Computed values

- lead bromofluoride (PbBrF) (P4/nmm): r2SCAN m*_DOS,e 0.42 mₑ, lightest principal electron mass 0.33 mₑ, m*e along the heaviest axis 0.49 mₑ, splitting between the lowest and next conduction bands at the conduction band minimum 1.69 eV, valence-band DOS effective mass 1.07 mₑ, effective hole mass mh* along the direction of smallest mass 1.07 mₑ